Formula & Space group & Theory & Remark & Highest zone-center phonon [cm⁻¹] \\
\hline
orthorhombic holmium aluminate & - & r2SCANh & without LO-TO splitting & 750 \\
ZnInAsTe & R3m & HSEsol & without LO-TO splitting & 232 \\